First-principles data

When LaCuSnS3 [P21/m] is calculated with PBEsol, the static permittivity is 24.7.
When SrTiO3 [R-3] is calculated with r2SCAN, the static permittivity is 16.6. When SrTiO3 (perovskite, Pm-3m) is measured, the static permittivity is 300 (298 K).
We ran r2SCAN on CdSiN2 [I-42d] (at 10 GPa) and found that its static permittivity is 10.2.
We ran r2SCAN on Rb4SeTe [R-3m] (-1.2% (11-20) biaxial strain) and found that its static permittivity is 5.7.
We ran PBEsol on LiBiTe2 [R-3m] (remark: doubtful) and found that its static permittivity is 70.1.
When Zn4SSe2Te [P-4m2] is calculated with PBEsol (remark: doubtful), the static permittivity is 10.6.
We ran PBEsol on Lu2In2GaN5 [R-3m] (remark: doubtful) and found that its static permittivity is 43.7.
We ran PBEsol on RbK2TeH [P4/mmm] and found that its static permittivity is 12.1.
We ran r2SCAN on NaLiIn2Te4 [I-4] (+4.5% [001]/[100] shear strain) and found that its static permittivity is 8.8.
When CaMg7Se8 [F-43m] is calculated with PBEsol, the static permittivity is 7.2.
When CsLiZnSe2 [I-4m2] (lattice fixed to that of CsLiZnS2) is calculated with r2SCAN, the static permittivity is 8.0.
When K2Li2SnTe4 [Fmm2] (+2.4% biaxial strain in the (001) plane) is calculated with PBEsol (remark: doubtful), the static permittivity is 11.4.
When Mg3ZnSe4 [R-3m] is calculated with PBEsol (remark: doubtful), the static permittivity is 26.4.
We ran r²SCAN+D4 on Ba4As2HBr [R-3m] and found that its static permittivity is 15.0.
We ran LDA on KNaRbIrH6 [F-43m] and found that its static permittivity is 16.7.
When sodium tetrafluoridobromate(III) [I-4] is calculated with PBEsol, the static permittivity is 4.4.